compound; symmetry; functional; density of states within about 0.4 eV of the Fermi energy [states/eV per atom]
MoSiC2; P3m1; DFT-r2SCAN; 0.385
CSi9; I-4m2; DFT-PBE; 0.062